{"compound": "gallium(III) arsenide (GaAs)", "system": "Co at an interstitial site (Coᵢ), charge +1, spin 1, about Td symmetry, nucleus: As with 4 Ga at 2.47 to 2.49 Å and 1 Co at 2.83 Å, 2.83 Å from the atom with the most spin, mean of 6 alike", "method": "HSE", "remark": "the isotropic part lacks core polarization; in a test radical the isotropic part was over 25% off the all-electron value", "principal HFCC A(⁷⁵As), smallest in magnitude [MHz]": 33.4, "principal HFCC A(⁷⁵As), intermediate in magnitude [MHz]": 35.9, "largest-magnitude principal value of the ⁷⁵As hyperfine tensor [MHz]": 40.1}